Calculated properties

According to DFT-HSE06, AlN (wurtzite), Ca content 33.3% and V content 16.7% of cation sites (stress-free, one quasi-random Al24Ca16V8N48 cell, single domain) (remark: not checked against measurements) has an elastic stiffness constant C11 of 151 GPa, an elastic stiffness constant C12 of 58 GPa, an elastic stiffness constant C13 of 66 GPa, an elastic stiffness constant C33 of 162 GPa and an elastic stiffness constant C44 of 36 GPa. At the HSE06 + a hydrogenic model with r2SCAN's band mass level, interstitial Li (Li_i) in 1T-HfS2 in P-3m1 (remark: a lower state may be missing; this method missed its lab check) shows a (+1/0) charge transition level above the VBM of 1.81 eV and a (+1/0) charge transition level below the CBM of 0.02 eV.